Computed values

Fe5Co2 (Fmmm), +0.8% biaxial strain in the (001) plane | DFT-PBEsol | electron spin polarization in an energy window around EF -17.10 % | highest spin moment of any atom 2.449 Bohr magnetons | E_strained − E_unstrained 1.437 meV atom⁻¹ | average of the two in-plane principal stresses (tension taken as positive) 2.798 GPa
niobium molybdenum sulfide NbMoS₄ (Pm) | optB88-vdW | theoretical band gap 0.00 eV